Calculated properties

| Formula | System | Functional | Remark | net Mo GPC at 300 °C [atoms/nm²] | net Mo GPC at 400 °C [atoms/nm²] |
|---|---|---|---|---|---|
| thermal ALD of Mo on Mo(321) using MoO2Br2 and B2H6 | doses: 10 Pa for 2 s then 100 Pa for 10 s, with 5 s purges | a mean-field microkinetic model on r2SCAN+rVV10//rev-vdW-DF2 (worse than guessing on published processes) | this model missed its lab check; every site acts as a step edge in the model; saturation is unsure, as dense layers rebuild the surface; no growth of Mo, with solid B favoured; that may be false, as this functional puts deposition too far uphill | 0.00 | 0.00 |